Simulation summary

crystal; functional; remark; result
Hf3Cr gate on amorphous Al2O3; r2SCAN with HSE06 band edges; "a learned potential made the glass; doubtful"; EF − Ev at the interface 4.819 eV
ReSi on Si(111); r2SCAN with HSE06 band edges; -; "Ec − EF at the interface 0.40 eV; EF − Ev at the interface 0.72 eV"
TiO2 (100) (P42/mnm)/cubic GeTe (100) heterojunction; r2SCAN+rVV10 with HSE06 band edges; -; "band offset VBM(film) − VBM(substrate) -3.28 eV; band offset CBM(film) − CBM(substrate) -0.19 eV"
CdPSe3 on arsenene; r2SCAN+rVV10 with HSE06 band edges; -; band offset CBM(top layer) − CBM(bottom layer) -0.315 eV
Ag (100)/ZrNCl monolayer; r2SCAN+rVV10 with HSE06 band edges; this method failed a lab check: a barrier's change between two contacts, against spectra; "Ec − EF at the interface 0.117 eV; EF − Ev at the interface 2.764 eV"
CuAl2 on AlGaN2(10-10); r2SCAN with HSE06 band edges; this method failed its lab check; "Ec − EF at the interface 1.95 eV; EF − Ev at the interface 2.23 eV"
crystalline Zr3VN4 gate on amorphous Al2O3, with 7 O/nm² at the interface; r2SCAN with HSE06 band edges; "a learned potential made the glass; doubtful"; EF − Ev at the interface 3.543 eV
Fe2B (101)/NaBr (100); r2SCAN+rVV10 with HSE06 band edges; this method failed a lab check: a barrier's change between two metals on one substrate; "Ec − EF at the interface 1.68 eV; EF − Ev at the interface 3.66 eV"